With r²SCAN, we obtain for CoLuC [No. 131] an electrons per atom (filled shells, Lu 5d) of 2.2, an electrons per atom (filled shells, Lu 4f) of 14, a band centre from the Fermi level (filled shells, Lu 4f) of -4.40 eV, an electrons per atom (filled shells, Co 3d) of 7.6, a band centre from the Fermi level (filled shells, Co 3d) of -2.60 eV and an electrons per atom (filled shells, C 2p) of 3.5.

With r²SCAN, we obtain for GaCuPt6 [No. 225] an electrons per atom (filled shells, Ga 4p) of 2.2 and a band centre from the Fermi level (filled shells, Ga 4p) of -4.99 eV.

With r²SCAN+U, we obtain for Fe6O5F7 [P1] an electrons per atom (filled shells, Fe 3d) of 5.7, a band centre from the valence band top (filled shells, Fe 3d) of -6.20 eV, an electrons per atom (filled shells, O 2p) of 5.2, a band centre from the valence band top (filled shells, O 2p) of -3.37 eV, an electrons per atom (filled shells, F 2p) of 5.7 and a band centre from the valence band top (filled shells, F 2p) of -5.76 eV.

With r²SCAN, we obtain for ScGe2TaO8 [No. 119] an electrons per atom (filled shells, Sc 3d) of 1.1, a band centre from the valence band top (filled shells, Sc 3d) of -2.53 eV, an electrons per atom (filled shells, Ge 4s) of 0.5, a band centre from the valence band top (filled shells, Ge 4s) of -6.87 eV, an electrons per atom (filled shells, Ge 4p) of 0.9 and a band centre from the valence band top (filled shells, Ge 4p) of -3.91 eV.

Calculations on SrAlCmO4 [No. 107] with r²SCAN yield an electrons per atom (filled shells, Al 3p) of 0.7, a band centre from the valence band top (filled shells, Al 3p) of -4.07 eV, an electrons per atom (filled shells, Cm 6d) of 1.2, a band centre from the valence band top (filled shells, Cm 6d) of -2.69 eV, an electrons per atom (filled shells, Cm 5f) of 7.1 and a band centre from the valence band top (filled shells, Cm 5f) of -1.05 eV.

Calculations on Tc8N [P-3m1] with r²SCAN yield an electrons per atom (filled shells, Tc 4d) of 6.0, a band centre from the Fermi level (filled shells, Tc 4d) of -2.80 eV, an electrons per atom (filled shells, N 2p) of 4.0 and a band centre from the Fermi level (filled shells, N 2p) of -7.25 eV.

With r²SCAN, we obtain for Sn4TiO10 [No. 2] an electrons per atom (filled shells, O 2p) of 5.0 and a band centre from the valence band top (filled shells, O 2p) of -2.54 eV.

Calculations on BiAl2Y6 [No. 71] with r²SCAN yield an electrons per atom (filled shells, Y 4d) of 2.0, a band centre from the Fermi level (filled shells, Y 4d) of -1.30 eV, an electrons per atom (filled shells, Al 3p) of 2.5, a band centre from the Fermi level (filled shells, Al 3p) of -1.70 eV, an electrons per atom (filled shells, Bi 6s) of 1.6 and a band centre from the Fermi level (filled shells, Bi 6s) of -11.38 eV.

With r²SCAN+rVV10, we obtain for Pm2CeRb3Se6 [No. 12] an electrons per atom (filled shells, Se 4p) of 4.9 and a band centre from the valence band top (filled shells, Se 4p) of -2.68 eV.

Calculations on Pt3Ni7 [No. 12] with r²SCAN yield an electrons per atom (filled shells, Ni 3d) of 8.7, a band centre from the Fermi level (filled shells, Ni 3d) of -2.20 eV, an electrons per atom (filled shells, Pt 5d) of 9.0 and a band centre from the Fermi level (filled shells, Pt 5d) of -3.92 eV.

With r²SCAN+U, we obtain for VCsHP3O10 [No. 15] an electrons per atom (filled shells, P 3p) of 1.0, a band centre from the valence band top (filled shells, P 3p) of -6.82 eV, an electrons per atom (filled shells, O 2p) of 4.9 and a band centre from the valence band top (filled shells, O 2p) of -4.47 eV.

Calculations on 3R-TaSe2 [R3m] with r²SCAN+rVV10 yield an electrons per atom (filled shells, Ta 5d) of 3.9, an electrons per atom (filled shells, Se 4p) of 4.3 and a band centre from the valence band top (filled shells, Se 4p) of -3.01 eV.

With r²SCAN+rVV10, we obtain for MnNd7Br12 [No. 148] an electrons per atom (filled shells, Nd 5d) of 2.0, a band centre from the valence band top (filled shells, Nd 5d) of -2.88 eV, an electrons per atom (filled shells, Mn 3d) of 5.5, a band centre from the valence band top (filled shells, Mn 3d) of -2.67 eV, an electrons per atom (filled shells, Br 4p) of 5.4 and a band centre from the valence band top (filled shells, Br 4p) of -5.03 eV.

With r²SCAN, we obtain for BaNiZr2N4 [Cmcm] an electrons per atom (filled shells, N 2p) of 4.3 and a band centre from the Fermi level (filled shells, N 2p) of -3.49 eV.

With r²SCAN+rVV10, we obtain for Cd2HgSeS2 [No. 36] an electrons per atom (filled shells, S 3p) of 5.2 and a band centre from the valence band top (filled shells, S 3p) of -2.35 eV.

With r²SCAN+rVV10, we obtain for Ca3Ga2Bi4 [C2/c] an electrons per atom (filled shells, Ga 4s) of 1.2, a band centre from the Fermi level (filled shells, Ga 4s) of -7.05 eV, an electrons per atom (filled shells, Ga 4p) of 2.0, an electrons per atom (filled shells, Bi 6s) of 1.7, a band centre from the Fermi level (filled shells, Bi 6s) of -11.23 eV and an electrons per atom (filled shells, Bi 6p) of 4.1.

With r²SCAN+rVV10, we obtain for LiInHfCl6 [P-31c] an electrons per atom (filled shells, In 5s) of 1.9, a band centre from the valence band top (filled shells, In 5s) of -1.91 eV, an electrons per atom (filled shells, In 5p) of 0.7, an electrons per atom (filled shells, Hf 5d) of 2.4, an electrons per atom (filled shells, Cl 3p) of 5.4 and a band centre from the valence band top (filled shells, Cl 3p) of -3.09 eV.

With r²SCAN, we obtain for Ga2Ca3As4 [No. 15] an electrons per atom (filled shells, Ga 4s) of 1.0, a band centre from the valence band top (filled shells, Ga 4s) of -7.60 eV, an electrons per atom (filled shells, Ga 4p) of 2.0, an electrons per atom (filled shells, As 4s) of 1.6, a band centre from the valence band top (filled shells, As 4s) of -10.69 eV and an electrons per atom (filled shells, As 4p) of 4.3.

Calculations on La5Ir2Zn5 [C2/m] with r²SCAN yield an electrons per atom (filled shells, Zn 3d) of 9.9 and a band centre from the Fermi level (filled shells, Zn 3d) of -7.36 eV.

With r²SCAN, we obtain for GaNiMn2 martensite [No. 119] an electrons per atom (filled shells, Mn 3d) of 5.6, a band centre from the Fermi level (filled shells, Mn 3d) of -3.27 eV, an electrons per atom (filled shells, Ni 3d) of 8.9, a band centre from the Fermi level (filled shells, Ni 3d) of -2.24 eV, an electrons per atom (filled shells, Ga 4s) of 1.3 and a band centre from the Fermi level (filled shells, Ga 4s) of -7.58 eV.

With r²SCAN+rVV10, we obtain for C9H9NO3S [No. 2] an electrons per atom (filled shells, C 2p) of 2.8, a band centre from the valence band top (filled shells, C 2p) of -5.07 eV, an electrons per atom (filled shells, H 1s) of 0.7, a band centre from the valence band top (filled shells, H 1s) of -5.57 eV, an electrons per atom (filled shells, O 2p) of 4.7 and a band centre from the valence band top (filled shells, O 2p) of -3.76 eV.

With r²SCAN, we obtain for CoCr3V4 [No. 47] an electrons per atom (filled shells, V 3d) of 3.9, a band centre from the Fermi level (filled shells, V 3d) of -1.90 eV, an electrons per atom (filled shells, Cr 3d) of 5.2, a band centre from the Fermi level (filled shells, Cr 3d) of -1.77 eV, an electrons per atom (filled shells, Co 3d) of 7.7 and a band centre from the Fermi level (filled shells, Co 3d) of -2.92 eV.

Calculations on Al3Ga2CuY3 [No. 189] with r²SCAN yield an electrons per atom (filled shells, Ga 4p) of 2.4, a band centre from the Fermi level (filled shells, Ga 4p) of -2.39 eV, an electrons per atom (filled shells, Al 3p) of 2.3 and a band centre from the Fermi level (filled shells, Al 3p) of -3.15 eV.

With r²SCAN, we obtain for RuCdBa3O6 [No. 167] an electrons per atom (filled shells, O 2p) of 5.1 and a band centre from the valence band top (filled shells, O 2p) of -3.36 eV.

Calculations on Pt7La2 [No. 166] with r²SCAN yield an electrons per atom (filled shells, La 5d) of 2.1, a band centre from the Fermi level (filled shells, La 5d) of -3.41 eV, an electrons per atom (filled shells, La 4f) of 0.2, a band centre from the Fermi level (filled shells, La 4f) of -2.42 eV, an electrons per atom (filled shells, Pt 5d) of 8.9 and a band centre from the Fermi level (filled shells, Pt 5d) of -3.42 eV.

With r²SCAN, we obtain for Sn4PdIr3Ba2 [No. 115] an electrons per atom (filled shells, Ba 5p) of 6.0, a band centre from the Fermi level (filled shells, Ba 5p) of -13.28 eV, an electrons per atom (filled shells, Ir 5d) of 8.3, a band centre from the Fermi level (filled shells, Ir 5d) of -2.28 eV, an electrons per atom (filled shells, Pd 4d) of 9.4 and a band centre from the Fermi level (filled shells, Pd 4d) of -3.24 eV.

Calculations on PtRhRuNb [No. 47] with r²SCAN yield an electrons per atom (filled shells, Pt 5d) of 8.7 and a band centre from the Fermi level (filled shells, Pt 5d) of -4.29 eV.

With r²SCAN+rVV10, we obtain for BiAgK2 [No. 63] an electrons per atom (filled shells, Bi 6p) of 4.5 and a band centre from the valence band top (filled shells, Bi 6p) of -0.88 eV.

Calculations on Ta3Cs2Cl9 [No. 12] with r²SCAN+rVV10 yield an electrons per atom (filled shells, Cs 5p) of 6.0, a band centre from the valence band top (filled shells, Cs 5p) of -8.54 eV, an electrons per atom (filled shells, Ta 5d) of 3.5, a band centre from the valence band top (filled shells, Ta 5d) of -3.13 eV, an electrons per atom (filled shells, Cl 3p) of 5.4 and a band centre from the valence band top (filled shells, Cl 3p) of -4.44 eV.

With r²SCAN+rVV10, we obtain for AuMgTlSe2 [No. 13] an electrons per atom (filled shells, Tl 6s) of 1.9, a band centre from the valence band top (filled shells, Tl 6s) of -4.59 eV, an electrons per atom (filled shells, Tl 6p) of 0.9, an electrons per atom (filled shells, Au 5d) of 9.6, a band centre from the valence band top (filled shells, Au 5d) of -3.36 eV and an electrons per atom (filled shells, Se 4p) of 4.9.

Calculations on α-germanium(II) sulfide with r²SCAN+rVV10 yield an electrons per atom (filled shells, Ge 4s) of 1.8, a band centre from the valence band top (filled shells, Ge 4s) of -6.79 eV, an electrons per atom (filled shells, Ge 4p) of 2.0, an electrons per atom (filled shells, S 3p) of 4.4 and a band centre from the valence band top (filled shells, S 3p) of -3.56 eV.

With r²SCAN+rVV10, we obtain for ordered PuI0.5Br1.5 [No. 12] an electrons per atom (filled shells, Pu 6d) of 1.8, an electrons per atom (filled shells, Pu 5f) of 5.6, a band centre from the Fermi level (filled shells, Pu 5f) of -0.91 eV, an electrons per atom (filled shells, I 5p) of 5.0, a band centre from the Fermi level (filled shells, I 5p) of -4.02 eV and an electrons per atom (filled shells, Br 4p) of 5.2.